Computed values

## Pt3Cu2 (P4/m, No. 83), (1 1 0) face, 17.2 Å thin film
PBEsol results
surface energy: 2.21 J/m2

## Zr4PtZn (C2/m, No. 12), (1 0 0) face, 10.9 Å thin film
PBEsol results
surface energy: 2.18 J/m2